dimerized Si(100) (2×1) fully covered by NH2/H pairs, one per dimer, with the NH2 groups in line along one side of the row, surface N atom (bonded to H and Si, and to Si of the adsorbate; donating an H bond to N; 0.1 Å below the adsorbate-free surface's top heavy atom) beside the adsorbed product of the step N-H* + SiH2Cl2 → N-SiH2Cl* + HCl, coverage 0.85 per nm² by r2SCAN ΔSCF on r2SCAN+rVV10 geometries (remark: its lab check passed, but had no case like this; the product may have lower forms) -> N 1s BE (vs. E_vac of the adsorbate-free surface, one-point calibration to experiment) 402.05 eV
bare, distorted (100) surface of cubic TaN, N atom (bonded to H, C and N, and to Ta of the surface) of intact adsorbed benzotriazole, coverage 0.65 per nm² by r2SCAN ΔSCF on r2SCAN+rVV10 geometries (remark: its lab check passed, but had no case like this; the thin slab distorts; the surface is metastable, as it has a lower form; the slab is probably too thin, so it may be 0.4 eV off) -> N 1s core-level binding energy (CLBE, Fermi-level reference, aligned to one measured peak) 400.76 eV, ΔBE(N 1s) vs. the substrate peak 2.34 eV, N 1s initial-state shift vs. the substrate line 1.25 eV, relaxation contribution to the N 1s chemical shift with respect to the substrate peak 1.09 eV